Relaxed structures from a DFT study of vanadium (V, which isn't a vacancy) on Hf's site in HfO2 (P21/c)

They can include metastable forms, forms that only their symmetry keeps from distorting, and reference structures, such as a clean host or a free molecule. Many lattices were held, and may come from another functional. Learned potentials proposed many of the starting structures, and made any amorphous part.

A supercell with the defect (47 Hf, 96 O and 1 V atoms, net moment 1 μB), relaxed in HSE06:
144
Lattice="-4.2489 10.3633 -5.2169 4.2489 10.3633 5.2169 11.0918 -5.1816 -5.2374" pbc="T T T"
Hf 7.736 5.394 -8.935
O 6.174 6.514 -7.958
O 6.651 3.844 -7.722
O 6.648 9.03 -7.727
O 8.505 0.911 -7.089
O 3.368 6.057 -7.04
O 8.486 6.056 -7.046
O 8.487 11.242 -7.046
Hf 5.086 4.96 -6.758
Hf 5.085 10.151 -6.755
Hf 7.309 2.375 -6.32
Hf 2.193 7.554 -6.316
Hf 7.317 7.559 -6.319
O 9.018 -1.7 -6.031
O 3.899 3.467 -6.02
O 9.018 3.474 -6.023
O -1.324 8.627 -6.035
O 3.893 8.658 -6.021
O 9.026 8.656 -6.035
O 10.858 -3.921 -5.351
O 5.743 1.258 -5.352
O 10.857 1.259 -5.354
O 10.861 6.442 -5.35
O 10.939 11.669 -5.398
O 0.618 6.445 -5.344
O 5.739 6.441 -5.348
O 0.625 11.615 -5.342
O 5.736 11.628 -5.337
O 6.212 3.924 -5.114
O 1.037 9.102 -5.125
O 6.212 9.111 -5.116
O 8.058 1.701 -4.446
O 2.928 6.904 -4.429
O 8.054 6.892 -4.438
O -2.173 12.078 -4.421
O 2.926 12.086 -4.42
O 8.075 12.06 -4.447
Hf 9.769 -2.374 -4.151
Hf 9.765 7.989 -4.157
Hf 9.798 13.177 -4.176
Hf 4.642 2.801 -4.146
Hf 9.767 2.807 -4.149
Hf -0.475 7.988 -4.14
Hf 4.65 7.992 -4.146
Hf -0.468 13.173 -4.136
Hf 4.634 13.185 -4.13
Hf 6.872 0.212 -3.705
Hf 11.993 0.22 -3.71
Hf 1.757 5.403 -3.696
Hf 6.872 5.398 -3.707
Hf 12.01 5.395 -3.692
Hf 1.748 10.58 -3.696
Hf 6.877 10.588 -3.707
Hf 11.987 10.583 -3.735
Hf 6.882 15.758 -3.704
O 8.583 -0.88 -3.412
O 3.468 4.307 -3.415
O 8.58 4.295 -3.411
O -1.639 9.479 -3.404
O 3.46 9.487 -3.416
O 8.583 9.479 -3.416
O 3.451 14.695 -3.375
O 8.59 14.66 -3.419
O 10.429 11.689 -2.763
O 5.295 1.319 -2.73
O 10.422 1.333 -2.736
O 0.189 6.524 -2.737
O 5.307 6.514 -2.737
O 10.432 6.512 -2.74
O 0.191 11.699 -2.726
O 5.309 11.704 -2.733
O 5.3 16.876 -2.73
O 5.78 -1.34 -2.501
O 0.664 3.846 -2.498
O 5.777 3.84 -2.504
O 10.897 3.846 -2.504
O 0.674 9.034 -2.495
O 5.775 9.03 -2.503
O 10.907 9.029 -2.517
O 0.676 14.21 -2.496
O 5.767 14.219 -2.489
O 2.506 0.876 -1.81
O 7.619 0.886 -1.826
O 12.755 6.05 -1.825
O 2.498 6.056 -1.817
O 7.62 6.061 -1.828
O 2.502 11.247 -1.82
O 7.621 11.24 -1.827
O 2.437 16.492 -1.773
Hf 4.194 -0.222 -1.541
Hf -0.895 4.973 -1.53
Hf 4.214 4.964 -1.536
Hf 9.332 4.965 -1.538
Hf -0.894 10.149 -1.519
Hf 4.212 10.144 -1.529
Hf 9.337 10.141 -1.546
Hf 4.22 15.331 -1.515
Hf -0.871 15.361 -1.532
Hf 1.322 2.375 -1.083
Hf 6.435 2.372 -1.089
Hf 11.557 2.372 -1.09
Hf 11.571 7.544 -1.107
Hf 1.338 7.565 -1.075
Hf 6.442 7.558 -1.094
Hf 1.322 12.739 -1.087
Hf 6.44 12.729 -1.088
V 1.444 17.85 -1.038
O 3.04 3.465 -0.805
O 8.14 3.482 -0.787
O 13.26 3.472 -0.81
O 8.154 8.649 -0.808
O 3.046 8.651 -0.792
O 3.025 13.855 -0.792
O 4.878 6.441 -0.128
O 9.994 6.437 -0.13
O 4.866 11.62 -0.121
O 0.241 3.927 0.116
O 5.344 3.932 0.109
O 10.458 3.923 0.115
O 0.242 9.108 0.123
O 5.356 9.104 0.116
O 10.466 9.106 0.099
O 0.232 14.305 0.112
O 5.343 14.295 0.106
O 0.246 19.481 0.129
O 2.077 17.258 0.715
O 2.076 6.902 0.802
O 7.188 6.892 0.79
O 12.302 6.897 0.782
O 2.076 12.082 0.797
O 7.178 12.069 0.791
Hf 3.81 7.979 1.113
Hf 8.903 7.984 1.067
Hf 3.788 13.166 1.085
Hf 5.979 5.413 1.51
Hf 6.002 10.555 1.533
O 2.615 4.311 1.808
O 2.639 9.484 1.822
O 7.73 9.486 1.804
O 2.613 14.68 1.801
O 4.437 6.489 2.475
O 4.452 11.686 2.494
O 4.964 8.973 2.757
Hf 3.407 10.101 3.708
